formula  method  length of the breaking C-N bond in the transition state [Å]  imaginary frequency of the transition state (magnitude, rigid slab) [cm^-1]  q$_{ads}$(TS), net Bader charge [e]  E$_{ZPE}$(TS) − E$_{ZPE}$(IS) [eV]
dissociation of adsorbed CHNH$_{2}$ into adsorbed NH$_{2}$ and CH on the Si-terminated Mo$_{5}$Si$_{3}$(110) surface  rev-vdW-DF2  2.24  306  -1.18  -0.14
dissociation of adsorbed CH$_{2}$NH into adsorbed CH$_{2}$ and NH on the Al-terminated NiAl(100) surface  rev-vdW-DF2  2.44  354  -2.10  -0.15